Computed values

- Ga3B2NP4 [R3m], (11-20) surface, 5.2 Å film: HISS+SOC theoretical lowest direct bandgap 0.923 eV
- wurtz-kesterite Li2ZnSnS4, gold replacing zinc (Au_Zn), dopant: Au, 12.5%: DFT (r2SCAN) total spin magnetic moment of the cell 1 μB, largest local magnetic moment (spin contribution) 0.264 μB
- tetragonal RhHg2 [P4/mmm], neutral missing mercury atom (V_Hg), 24-atom supercell, Rh-rich conditions: hybrid DFT (HSE06) (remark: doubtful: it includes the strain energy of another functional's geometry) ΔE_f 1.88 eV
- tetragonal ZrNbGa [I4/mmm], (100) surface plane, 3.8 Å thick layer: SevenNet-0 (machine-learned potential) specific surface energy 1.86 J/m²
- tetragonal MgMnSn [P4/nmm], cadmium replacing magnesium (Cd_Mg), 1 out of 8: DFT (r2SCAN) lattice parameter a 4.319 Å, c lattice constant 6.830 Å, mean distance between the dopant and its 9 nearest neighbours 3.044 Å, atomic volume change ΔΩ/Ω_0 0.166 %
- monoclinic Li2TaO3 [C2/m], (010) surface plane, 13.2 Å thick layer: TASK E_vac − E_CBM 2.07 eV
- triclinic SnTiO3 [P-1], lead replacing tin (Pb_Sn), 1 out of 6: DFT (r2SCAN) substitution energy -0.19 eV
- orthorhombic MoPt2Si3 [Pmc21], tin replacing silicon (Sn_Si) (next to 1 Mo, 5 Pt and 2 Si), 1 out of 12: BEEF-vdW DOS within ~0.4 eV of E_F 0.241 states/eV per atom